With DFT-HSE06, we obtain for W₅Mn₃ (No. 139) (remark: doubtful) a wavenumber of the lowest-lying optical phonon at the Brillouin zone centre (negative if imaginary) of 113.6 1/cm.
With SevenNet-0 (machine-learned potential), we obtain for Fe₂Co₅ (No. 166) a wavenumber of the lowest-lying optical phonon at the Brillouin zone centre (negative if imaginary) of 67.31 1/cm.
With rVV10, we obtain for C₄₆H₅₄Si₂ (No. 2) (at 2 gigapascals) a wavenumber of the lowest-lying optical phonon at the Brillouin zone centre (negative if imaginary) of 27.13 1/cm.
With MACE-MPA-0 (machine-learned potential), we obtain for Ca₂MgAg₄Al₃ (No. 115) a wavenumber of the lowest-lying optical phonon at the Brillouin zone centre (negative if imaginary) of 49.01 1/cm.